According to HSE06 on r²SCAN geometries, an O atom (bonded to 3 Ga; 3.81 Å from the defect) at interstitial H (charge +1; as a hydroxyl; nearest metals Ga at 2.5 Å, Ga at 2.6 Å, In at 2.8 Å, Ga at 2.8 Å and Ga at 2.8 Å) in amorphous In-Ga oxide (In:Ga = 1:5) (remark: such values missed their lab check; a learned potential made the glass; includes a lasting rearrangement of the glass) has a ¹⁷O C_Q of 5.23 MHz.